First-principles data

RPBE//r2SCAN+rVV10 run on clean GaAs(110) surface after uptake of 11.8 Br atoms/nm², 1.35 nm^2 surface supercell (remark: a rebuilt layer, which a real surface needn't reach; r2SCAN+rVV10 missed its lab check on level shifts) finished: shift of the vacuum level from the unmodified surface, relative to the potential deep in the slab = 0.78 eV
RPBE//r2SCAN+rVV10 run on a-Si₂N₂O surface with 1.7 NH₂, 3.4 OH and 3.4 NH per nm², after 5.1 HF per nm² have adsorbed, 1.18 nm^2 surface supercell (remark: a rebuilt layer, which a real surface needn't reach; one patch of a glass that a learned potential made; the starting surface has a lower form) finished: shift of the vacuum level from the unmodified surface, relative to the potential deep in the slab = 0.09 eV
r2SCAN+rVV10 run on initially bare, fully dehydroxylated (siloxane-bridged) α-quartz SiO₂(0001) after loss of 2.8 O/nm² and uptake of 2 Cl per O lost, 1.44 nm^2 surface supercell (remark: a rebuilt layer, which a real surface needn't reach) finished: shift of the vacuum level from the unmodified surface, relative to the potential deep in the slab = 0.02 eV
rev-vdW-DF2//r2SCAN+rVV10 run on H-terminated Si₀.₅Ge₀.₅(100)-(2×1) (one H per dimer atom) after adsorption of 13.1 O atoms/nm², 1.23 nm^2 surface supercell (remark: a rebuilt layer, which a real surface needn't reach; one random arrangement of the alloy; r2SCAN+rVV10 missed its lab check on level shifts) finished: shift of the vacuum level from the unmodified surface, relative to the potential deep in the slab = 0.40 eV
rev-vdW-DF2//r2SCAN+rVV10 run on a rearranged form of bare monoclinic ZrO2(001), after replacing 2.8 O per nm² by 2 Cl each, 1.07 nm² cell (remark: a rebuilt layer, which a real surface needn't reach) finished: shift of the vacuum level from the unmodified surface, relative to the potential deep in the slab = 0.25 eV
HSE06//r2SCAN+rVV10 run on MgO(111) surface after fluorination (13.1 F in bridging sites per nm²) and adsorption of 2.2 HF per nm², 0.92 nm^2 surface supercell finished: shift of the vacuum level from the unmodified surface, relative to the potential deep in the slab = 0.58 eV
RPBE//r2SCAN+rVV10 run on I/Ge(100), coverage 7.8 I nm⁻², adsorbed on the clean p(2×2) buckled-dimer reconstruction, 1.28 nm^2 surface supercell (remark: a rebuilt layer, which a real surface needn't reach; r2SCAN+rVV10 missed its lab check on level shifts) finished: shift of the vacuum level from the unmodified surface, relative to the potential deep in the slab = 0.90 eV
rev-vdW-DF2//r2SCAN+rVV10 run on bare SrO-terminated tetragonal SrTiO₃(001) after adsorption of 5.0 HCl per nm², 1.21 nm^2 surface supercell (remark: a rebuilt layer, which a real surface needn't reach) finished: shift of the vacuum level from the unmodified surface, relative to the potential deep in the slab = 2.48 eV
RPBE//r2SCAN+rVV10 run on clean InP(110) surface after uptake of 8.2 Br atoms/nm², 1.47 nm^2 surface supercell (remark: a rebuilt layer, which a real surface needn't reach; r2SCAN+rVV10 missed its lab check on level shifts) finished: shift of the vacuum level from the unmodified surface, relative to the potential deep in the slab = 1.58 eV
HSE06//r2SCAN+rVV10 run on I/Si(100), coverage 10.2 I nm⁻², adsorbed on the clean p(2×2) buckled-dimer reconstruction, 1.18 nm^2 surface supercell (remark: a rebuilt layer, which a real surface needn't reach; r2SCAN+rVV10 missed its lab check on level shifts) finished: shift of the vacuum level from the unmodified surface, relative to the potential deep in the slab = 0.26 eV
rev-vdW-DF2//r2SCAN+rVV10 run on GaN(101̄0) with one OH on each top Ga and one H on each top N, after 4.1 OH per nm² are replaced by F, 0.99 nm^2 surface supercell finished: shift of the vacuum level from the unmodified surface, relative to the potential deep in the slab = 0.99 eV
HSE06//r2SCAN+rVV10 run on (112̄0) face of 4H-SiC, initially bare, after uptake of 7.5 H per square nanometre, 1.07 nm^2 surface supercell (remark: r2SCAN+rVV10 missed its lab check on level shifts) finished: shift of the vacuum level from the unmodified surface, relative to the potential deep in the slab = -0.55 eV
rev-vdW-DF2//r2SCAN+rVV10 run on hexagonal La₂O₃(0001), clean at the outset, after O→Cl exchange of 0.8 O per nm² with 2 Cl per O removed, 1.20 nm^2 surface supercell finished: shift of the vacuum level from the unmodified surface, relative to the potential deep in the slab = 0.62 eV
rev-vdW-DF2//r2SCAN+rVV10 run on previously adsorbate-free (111) face of Cu₂O loaded with 0.8 HCl per square nanometer, 1.24 nm^2 surface supercell (remark: a rebuilt layer, which a real surface needn't reach; its electronic state is in doubt) finished: shift of the vacuum level from the unmodified surface, relative to the potential deep in the slab = 0.04 eV
RPBE//r2SCAN+rVV10 run on initially clean beta-Si₃N₄(101̄0) after adsorption of 6.8 × 10¹⁴ HBr molecules/cm², 1.32 nm^2 surface supercell (remark: a rebuilt layer, which a real surface needn't reach) finished: shift of the vacuum level from the unmodified surface, relative to the potential deep in the slab = -0.40 eV
r2SCAN+rVV10 run on diamond(111), with one H on each top C atom, after replacing 1.1 H per nm² by F, 0.88 nm^2 surface supercell (remark: this method missed its lab check on level shifts) finished: shift of the vacuum level from the unmodified surface, relative to the potential deep in the slab = 0.32 eV
RPBE//r2SCAN+rVV10 run on anatase TiO₂(101), fluorinated (5.2 terminal + 5.2 bridging F nm⁻²), with 5.2 O nm⁻² each exchanged for 2 F, 1.16 nm^2 surface supercell (remark: a rebuilt layer, which a real surface needn't reach) finished: shift of the vacuum level from the unmodified surface, relative to the potential deep in the slab = 0.02 eV
RPBE//r2SCAN+rVV10 run on hydroxylated α-Al2O3(1-102), with 4.1 terminal OH and 4.1 bridging OH per nm², after adsorbing 4.9 HCl per nm², 1.22 nm^2 surface supercell (remark: the starting surface has a lower form) finished: shift of the vacuum level from the unmodified surface, relative to the potential deep in the slab = 1.39 eV
HSE06//r2SCAN+rVV10 run on (010) surface of α-MoO₃ with 1.5 HBr per nm² adsorbed on the clean surface, 1.29 nm^2 surface supercell (remark: the slab may be too thin) finished: shift of the vacuum level from the unmodified surface, relative to the potential deep in the slab = 0.01 eV
r2SCAN+rVV10 run on AlN(0001) with 0.75 ML F (relative to top-layer Al) and 2.0 HF nm⁻² adsorbed, 1.00 nm^2 surface supercell (remark: a rebuilt layer, which a real surface needn't reach; the polar slab has an unscreened field) finished: shift of the vacuum level from the unmodified surface, relative to the potential deep in the slab = 0.12 eV
r2SCAN+rVV10 run on F-bearing a-HfO₂ + 5.0 HF(ads)/nm² in a rearranged geometry, 1.20 nm^2 surface supercell (remark: a rebuilt layer, which a real surface needn't reach; one patch of a glass that a learned potential made) finished: shift of the vacuum level from the unmodified surface, relative to the potential deep in the slab = -0.30 eV
RPBE//r2SCAN+rVV10 run on fluorinated bixbyite Y₂O₃(111) slab with 3.1 F_bridge per nm² plus 4.1 adsorbed HF per nm², 1.94 nm^2 surface supercell (remark: a rebuilt layer, which a real surface needn't reach) finished: shift of the vacuum level from the unmodified surface, relative to the potential deep in the slab = -0.88 eV
RPBE//r2SCAN+rVV10 run on HCl-adsorbed a-InGaZnO₄ (6.0 HCl/nm², initially bare surface), 1.16 nm^2 surface supercell (remark: a rebuilt layer, which a real surface needn't reach; one patch of a glass that a learned potential made) finished: shift of the vacuum level from the unmodified surface, relative to the potential deep in the slab = 0.46 eV
r2SCAN+rVV10 run on pristine monoclinic WO₃(001) slab after adding 0.9 HF per nm² as adsorbate, 1.08 nm^2 surface supercell finished: shift of the vacuum level from the unmodified surface, relative to the potential deep in the slab = 0.00 eV